Computed values

compound; system; theory; remark; result
low-density a-InGaZnO₄ model with ρ = 4.75 g·cm⁻³; Zn atom (bonded to 4 O at 1.91 to 2.07 Å), defect-free, melt-quenched sample 4; r2SCAN; "such values missed their lab check; a learned potential made the glass"; "quadrupole coupling C_Q of ⁶⁷Zn 21.2 MHz; field-gradient asymmetry η 0.74"
a-InGaZnO (In:Ga:Zn = 1:1:4); Zn atom (bonded to 4 O at 1.89 to 2.32 Å), defect-free, melt-quenched sample 4; LAK on r²SCAN geometries; "such values missed their lab check; a learned potential made the glass"; quadrupole coupling C_Q of ⁶⁷Zn 37.8 MHz